At the optB88-vdW//rev-vdW-DF2 level, the reaction Ru(cod)* → Ru(cyclo[CCH2CH2CHCHCH2CH2CH])* + H* on Ru(0001) (cod: 1,5-cyclooctadiene) (remark: the same calculation in rev-vdW-DF2 missed its lab check) shows an E_TS − E_IS, with the adsorbed reactant as initial state of 0.32 eV. At the RPBE//rev-vdW-DF2 level, scission of surface-bound CHCHCC into surface-bound C2H2 and C2 on Mo(111) shows an E_TS − E_IS, with the adsorbed reactant as initial state of 0.58 eV.